Calculated properties

| crystal | space group | theory | remark | alloy formation enthalpy from the C2/m parent compounds Rb₂In₂As₂O and Rb₂Ga₂As₂O [meV atom⁻¹] |
|---|---|---|---|---|
| monoclinic As₂GaInORb₂ | Cm | DFT-HSE06 | doubtful: it includes the strain energy of another functional's geometry | 8.530 |